Simulation summary

Compound  Space group  System  Functional  Remark  Result
ScSi (scandium monosilicide)  Cmcm  off-stoichiometric, +0.2 at.% Sc  PBEsol + transition-state theory with r²SCAN vibrations  the same calculation in r2SCAN missed its lab check on diffusion in compounds; a lower path may exist  activation energy for net-transport (not tracer) diffusion of Sc along the b axis at 300 °C 3.68 eV; log10 D_Sc (cm²/s) at 100 °C, ∥ b, net transport, not tracer -51.9; log10 D_Sc (cm²/s) at 300 °C, ∥ b, net transport, not tracer -34.6; log10 D_Sc (cm²/s) at 400 °C, ∥ b, net transport, not tracer -29.8
Al2Sc  Fd-3m  off-stoichiometric, +0.2 at.% Al  PBEsol + transition-state theory with r²SCAN vibrations  the same calculation in r2SCAN missed its lab check on diffusion in compounds; a lower path may exist  diffusion activation energy Q of Sc for net transport, not tracer diffusion, at 300 °C 2.06 eV; log₁₀(D / cm² s⁻¹) for net Sc transport at 100 °C (non-tracer) -31.6; log₁₀(D / cm² s⁻¹) for net Sc transport at 300 °C (non-tracer) -21.9; log₁₀(D / cm² s⁻¹) for net Sc transport at 400 °C (non-tracer) -19.2
ScAl  Pm-3m  0.2 at.% excess Sc  r²SCAN + transition-state theory with r²SCAN vibrations  this method missed its lab check on diffusion in compounds; a lower path may exist  diffusion activation energy Q of Sc for net transport, not tracer diffusion, at 300 °C 2.65 eV; log₁₀(D / cm² s⁻¹) for net Sc transport at 100 °C (non-tracer) -35.1; log₁₀(D / cm² s⁻¹) for net Sc transport at 300 °C (non-tracer) -23.4; log₁₀(D / cm² s⁻¹) for net Sc transport at 400 °C (non-tracer) -19.9; D0 of Sc for net transport (not tracer diffusion) 0.8 cm²/s; activation volume for net-transport (non-tracer) diffusion of Sc 1.23 atomic volumes